At the DFT (PBEsol) level, the band of the bend of OH bonded to Si (mixed with the Si-O stretch of OH bonded to Si; motion of the slab's own bonds; one mode per cell) at the reacting site after the step O-HfCl3* + H → O-HfCl2* + HCl (earlier: HfCl4 binds at O-H and loses Cl as HCl) on α-cristobalite SiO2(101) with 4.9 single silanols per nm² (1.6 nm² cell) (remark: not checked against measurements; the product may have lower forms) shows an absolute IR intensity A per cell (E-field perpendicular to the surface) of 7.1 km/mol.